Simulation summary

compound, space group, system, theory, remark, result
polar o-Hf0.5Zr0.5O2 with 6.25% of the cations replaced by Ce, -, "(001) film at -1% biaxial strain, one quasi-random Hf15Zr15Ce2O64 cell, single domain, axis 1 the long one and 3 along the polarization as counted from fluorite", GGA-PBEsol, not checked against measurements, "effective d33 of a film clamped by its substrate, along the film normal -3.18 pm/V"
formation of NH3 and SiF(NH2)2(NHSiH3) from HF and Si(NH2)3(NHSiH3) in aqueous solution, -, "undissociated molecules at 1 mol/L in pure water, no explicit solvent", ωB97M-V/C-PCM//B3LYP-D4, checked against only a few measurements, Gibbs free energy change for the reaction at 25 °C -95.0 kJ/mol
Ru2Al3, I4/mmm, -, r²SCAN, not checked against measurements, "EPC constant λ 0.165; electron–phonon transport coupling parameter λtr for current along a 0.156; c-axis transport electron–phonon coupling constant 0.187; logarithmic mean phonon energy, ω_log 24.6 meV"
SiH3F(ads) → SiH3(ads) + F(ads) on the Mo(321) surface, -, -, RPBE//rev-vdW-DF2, "it probably has a faster way to split; only an estimate, as no saddle converged", Ea from the adsorbed reactant 0.81 eV; ETS relative to the gas-phase reactant -0.93 eV
O in place of one Ir atom 2.2 Å below the Ir(111) surface, -, O relaxes off the site, rev-vdW-DF2, this method missed its lab check on pure metals, "E_f(O_Ir) referenced to H2O(g) − H2(g) and solid Ir 3.72 eV; solute segregation energy (zero at the corresponding site 4.4 Å deep, negative where this site is more stable) -0.46 eV"
the intermediate in the aqueous oxidation of the Si-Si bond of SiH(SiH3)2-SiH3 (a cluster model of silicon) by HO2⁻, -, "3 further explicit waters, etchant at 1 mol/L, multistep oxidation; at this point: with the bond whole", B3LYP-D4/C-PCM, -, d(Si–Si) for the bond to the leaving group 2.369 angstrom
Cu, Fm-3m, "Ta-H pair (Ta on Cu's site and interstitial H), 108-site supercell, 4.05 Å apart, sharing 1 host neighbour, H beside 6 Cu", r²SCAN, not checked against measurements, binding energy of the complex (positive if association is favoured) 0.035 eV
low-density amorphous structure of InGaZnO4 at 4.75 grams per cubic centimetre, -, "O atom (neighbours Zn at 1.85 Å (which has 3 O), Zn at 1.91 Å (4 O), In at 2.08 Å (6 O)), defect-free, quenched sample 2, 1 eV broadening, energy scale calibrated to ZnO's measured peak", r²SCAN with a full core hole, not checked against measurements; a learned potential made the glass, "σ_peak (O K-edge absorption, 1st of 2 peaks) 0.86 Mb; maximum cross-section σ_max of O K-edge absorption peak 2 of 2 0.59 Mb"
reaction CH3CH(CH)NC(CH3)NCH(CH2)CH3* + O* → CH3CH(CH)NC(CH3)NCH(CH)CH3* + OH* on the Co(0001) surface, -, -, harmonic transition-state theory on optB88-vdW//rev-vdW-DF2, "the same calculation in rev-vdW-DF2 missed its lab check on barriers; the barrier may be far too high, as the path may not begin at the reactant's lowest pose", "log10 of the forward rate constant in s⁻¹ at 200 °C, per site at unit coverages 0.2; log10 of the forward rate constant in s⁻¹ at 300 °C, per site at unit coverages 2.5; log10 of the forward rate constant in s⁻¹ at 400 °C, per site at unit coverages 4.2; log10(k_rev/s⁻¹) at 300 °C, per site at unit coverages 2.7"
*SiF2N(CH3)2 → *SiFN(CH3)2 + *F on Mo3Si(110) (Si-terminated), -, -, optB88-vdW//rev-vdW-DF2, the same calculation in rev-vdW-DF2 missed its lab check, Ea from the adsorbed reactant 0.80 eV
the reaction CHCHC* → CHC* + CH* on Si-terminated NiSi2(111), -, -, RPBE//rev-vdW-DF2, not checked against measurements, "reaction energy relative to isolated adsorbed species, without coadsorbate interactions 1.55 eV"
polar o-phase (Pca21) Hf0.5Zr0.5O2 (111) film with 5 layers of metal ions and vacuum on both sides, -, "polar axis c, Hf and Zr in alternate planes, with 2 H2O taken up on each face and 1 × (H⁺ taken off on the positive face and H⁺ added on the negative face) per 45 Å² cell", PBEsol on r²SCAN+rVV10 geometries, not checked against measurements, "surface energy (mean of both faces, relative to the crystal and free H2O at 0 K) 0.29 J m⁻²; energy above the monoclinic bulk (space group P21/c), with H2O referenced to the free molecule at 0 K 137.1 meV per cation; bulk energy of the parent phase with respect to monoclinic P21/c bulk 55.2 meV per cation; H2O adsorption energy per cell relative to the bare film (negative = favorable) -6.014 eV"
the gas-phase dissociation SOCl2⁺ → SCl2 + O⁺, -, -, ωB97M-V//ωB97X-D3(BJ), not checked against measurements, dissociation energy D_0 7.38 eV
CCHC(O)CHCCHC on the (0001) surface of ruthenium, -, -, RPBE//rev-vdW-DF2, the same calculation in rev-vdW-DF2 missed its lab check, "reaction energy to form it from the gases CH4, H2O and H2 9.40 eV"
gas-phase reaction Sc(Me-amd)Cp2 → Sc(Me-amd)Cp + Cp, -, "Me-amd: N,N'-dimethylacetamidinate", rev-vdW-DF2//PBE0-D3(BJ), not checked against measurements, ΔH_rxn at 298 K 390.5 kJ/mol
"HfCl4 adsorbed on Si(111), with one F on each top Si atom", -, "coverage 0.87 per nm², intact", r²SCAN+rVV10, "an idealized termination; at best metastable, as a reacted form is lower in r2SCAN+rVV10", shortest Hf(adsorbate)-F(surface) bond length 2.96 angstrom; maximum change in Hf–Cl bond length upon adsorption 0.008 angstrom
"the aqueous cleavage of the In-O bond of In(OH)2(H2O)-OSn(OH)3 (a cluster model of an oxide of In, Ga, Zn or Sn, such as IGZO or ITO) by H2O2 (keeping its O-O bond)", -, "3 further explicit waters, etchant at 1 mol/L, a path on which the metal first binds the new group", ωB97M-V/C-PCM//B3LYP-D4, "this method missed its lab check; includes the metal's uptake of water; the metal may hold too few waters; forms with a further bridge, which can be much lower, were left out", "reactant-complex free energy at 25 °C, referenced to the free reactants -73.0 kJ/mol; Gibbs free energy change at 25 °C from the separated reactants to transition state 1 (In-O bond-forming step) -71.4 kJ/mol; Gibbs free energy of the first intermediate (bond intact, new non-water ligand on the metal) relative to the separated reactants at 25 °C -91.9 kJ/mol; Gibbs free energy of TS2 (2 H transfers) relative to the separated reactants at 25 °C -76.3 kJ/mol; ΔG(IM2) relative to isolated reactants (bond unbroken, new metal-bound group other than H₂O, T = 25 °C) -94.0 kJ/mol; TS3 free energy vs. free reactants (In-O bond rupture, 25 °C) -41.0 kJ/mol"
wurtzite Al0.75Sc0.25N with 4.17% Lu on the cation sublattice, -, "stress-free, one quasi-random Al34Sc12Lu2N48 cell, uniform polarization reversal through the layered hexagonal structure", GGA-PBEsol, the same calculation in r2SCAN+rVV10 missed its lab check; real films switch at far lower fields, "theoretical intrinsic coercivity from the steepest slope of the polarization-reversal path, forward 13.0 MV/cm; intrinsic coercive field from the maximum slope of the switching path, backward 12.4 MV/cm"
gas-phase dissociative ionization e⁻ + ZnMe(iBu) → Zn(iBu) + CH3⁺ + 2 e⁻, -, -, r²SCAN-D4//ωB97X-D3(BJ), not checked against measurements, thermochemical threshold at 0 K 13.03 eV
"SiOCH model surface of methylated a-SiO2 (2.8 Si-CH3/nm², 1.4 OH/nm²)", -, "reaction C2F3O2* + H2 → CF3COOH + H* at a full inhibitor layer of CF3COOH (bound by CF3COOH + OH* → C2O2F3* + H2O; 0.7 per nm²), 1.45 nm² cell, gas at 10 Pa", transition-state theory on rev-vdW-DF2//r²SCAN+rVV10, r2SCAN+rVV10 missed its lab check on layers' densities and losses; one patch of a glass that a learned potential made; the slab may have a lower form, "Arrhenius activation energy at 250 °C, relative to the adsorbed state 1.77 eV; log10 k_fwd (k_fwd in s⁻¹, adsorbed reactant) at 250 °C -8.0; base-10 logarithm of the reverse rate coefficient in s⁻¹ at 250 °C 2.8; log10 of the reaction probability at 250 °C -19.9"
the gas-phase reaction BiH2Me → BiH + CH4, -, -, ωB97M(2)//PBE0-D3(BJ), not checked against measurements; spin-orbit coupling is treated only roughly, "heat of reaction at 298 K (ΔH, negative if exothermic) -28.1 kJ/mol"
"Ta(NtBu)(NMe2)3 adsorbed on hydroxylated α-Al2O3(0001), with 15.3 bridging OH per nm²", -, "coverage 0.73 per nm², intact", r²SCAN+rVV10, -, "shortest Ta(adsorbate)-O(surface) bond length 2.60 angstrom; length of the shortest O-H···N H-bond, measured from the surface H atom to the acceptor 1.84 angstrom; maximum change in Ta–N bond length upon adsorption 0.062 angstrom; maximum change in C–N bond length upon adsorption 0.017 angstrom"
Al replacing Co at the Σ3 (112)[1-10] symmetrical tilt grain boundary in C1 CoSi2, -, one solute atom per 1.04 nm², GGA-PBEsol, not checked against measurements; the fracture surfaces are metastable, "ΔW_sep per solute atom (Rice-Wang), as-cleaved solute site, negative for embrittlement -2.05 eV"
cristobalite-like GeSe2, "I-42d, no. 122", Ta substitutional on Ge, r²SCAN+rVV10, -, "minimum Ta–Se interatomic distance in charge state -2 2.44 angstrom; Ta displacement from the ideal lattice site, charge state -2 0.42 angstrom"